Compound & Space group & Case & Method & Remark & Result \\
\hline
a-SiO$_{2}$ (4.1 OH/nm²) & - & band of the antisymmetric deformation of CH3 bonded to Si (4 modes per cell) at the reacting site before the step O-H* + O-SiMe2(NMe2)* → (O)2SiMe2* + HNMe2 (earlier: SiMe2(NMe2)2 binds at O-H and loses NMe2 as HNMe2), 1.5 nm² cell & r²SCAN+rVV10 & such values missed their lab check in r2SCAN+rVV10; one small patch, and a learned potential made the glass & ω$_{harm}$ (intensity-weighted mean) 1445 cm⁻¹; harmonic wavenumber ν̃ of the deuterated analogue (D instead of H) 1042 cm⁻¹ \\
AlN(10$\bar{1}$0) with all Al on-top sites singly occupied by NH$_{2}$ and all N on-top sites by H & - & band of the scissor of NH2 bonded to Al and Hf (mixed with the scissor of NH2 bonded to Al; one mode per cell) at the reacting site after the step N-H* + HfCl4 → N-HfCl3* + HCl, 0.9 nm² cell & rev-vdW-DF2 & the product may have lower forms & harmonic wavenumber 1504 cm⁻¹ \\
Ge(100)-(2×1) with coadsorbed OH and H (one pair per dimer, all OH along one edge of the dimer row) & - & band of the skeletal bend at Hf bonded to three N and O (mixed with the torsion of CH3 bonded to N; skeletal bend at N bonded to two C and Hf; one mode per cell) at the reacting site after the step O-H* + Hf(NMe2)4 → O-Hf(NMe2)3* + HNMe2, 1.3 nm² cell & r²SCAN+rVV10 & the product may have lower forms & harmonic wavenumber 343 cm⁻¹; harmonic wavenumber ν̃ of the deuterated analogue (D instead of H) 298 cm⁻¹ \\
monoclinic ZrO2 & P21/c & interstitial F next to interstitial H, charge 0, C1 symmetry, local vibrational mode: the 2nd highest of 2, a bend or wag of H across its bond to O & PBEsol at r²SCAN's lattice & the structure may be metastable in r2SCAN & harmonic wavenumber 882 cm⁻¹ \\
β-Si$_{3}$N$_{4}$(0001) (NH$_{2}$: 6.0 nm⁻², NH: 6.0 nm⁻²) & - & band of the symmetric N-H stretch of hydrogen-bonded NH2 bonded to Si (one mode per cell) at the reacting site after the step N-H* + MoF6 → N-MoF5* + HF, 1.5 nm² cell & rev-vdW-DF2 & such values missed their lab check in r2SCAN+rVV10; the product may have lower forms & harmonic wavenumber 3382 cm⁻¹ \\
clean Si(001)-2×1 & - & band of the wag of GeH2 bonded to Ge (one mode per cell) at the reacting site after the step Ge2H6(g) → Ge2H5* + H* (at neighbouring atoms of two dimers in one row (bare Si and bare Si)), 2.4 nm² cell & rev-vdW-DF2 & the product may have lower forms & harmonic wavenumber 473 cm⁻¹ \\
hydroxyl-terminated α-Al$_{2}$O$_{3}$(0001) (15.3 μ-OH/nm²) & - & band of the Mo-O stretch of O bonded to Al and Mo (one mode per cell) at the reacting site before the step O-MoF5* + H2O → O-MoF4(OH)* + HF (earlier: MoF6 binds at O-H and loses F as HF), 1.4 nm² cell & r²SCAN+rVV10 & such values missed their lab check in r2SCAN+rVV10 & harmonic wavenumber 867 cm⁻¹; harmonic wavenumber ν̃ of the deuterated analogue (D instead of H) 867 cm⁻¹ \\
hydroxylated monoclinic HfO$_{2}$($\bar{1}$11) with terminal and bridging OH densities of 2.3 and 2.3 nm⁻² respectively & - & band of the rock of CH3 bonded to C (mixed with the C-C stretch of CH3 bonded to C; the lower in wavenumber of 2 such; one mode per cell) at the reacting site after the step OH* + EtSH → SEt* + H2O, 1.3 nm² cell & PBEsol & such values missed their lab check in r2SCAN+rVV10; the product may have lower forms & harmonic wavenumber 955 cm⁻¹ \\
H/4H-SiC(0001) (1 ML, Si on-top sites) & - & band of the Si-H stretch of SiH bonded to three C (4 modes per cell) at the reacting site after the step Si-H* + MoO2Cl2 → Si-MoO2Cl* + HCl, 1.0 nm² cell & r²SCAN+rVV10 & the product may have lower forms & ω$_{harm}$ (intensity-weighted mean) 2221 cm⁻¹; anharmonic wavenumber estimated from a Morse potential 2146 cm⁻¹; harmonic wavenumber ν̃ of the deuterated analogue (D instead of H) 1597 cm⁻¹ \\
monoclinic InGaZnO$_{4}$ & P2/m & aluminum–oxygen defect pair (Al$_\text{Ga}$–O$_\text{i}$), Ga and Zn ordered in rows, charge +2, C1 symmetry, local vibrational mode: the 2nd highest of 5 & r2SCAN & its lab check passed, but had no case like this & harmonic wavenumber 784 cm⁻¹ \\
gaseous TiHF⁺ & - & doublet, cation of: fluorohydridotitanium & ωB97X-D3(BJ) & - & harm. freq. (mode 1/3, ascending) 444 cm⁻¹; harm. freq. (mode 2/3, ascending) 859 cm⁻¹; harm. freq. (mode 3/3, ascending) 1891 cm⁻¹ \\
hydroxylated wurtzite ZnO(0001), with 5.6 bridging OH per nm² & - & band of the bend of OH bonded to three Zn (mixed with the bend of OH bonded to Mo and Zn; the lower in wavenumber of 2 such; one mode per cell) at the reacting site after the step O-H* + MoO2Cl2 → O-MoO2Cl* + HCl, 1.1 nm² cell & r²SCAN+rVV10 & such values missed their lab check in r2SCAN+rVV10; the slab has an unscreened polarization field; the product may have lower forms & harmonic wavenumber 502 cm⁻¹ \\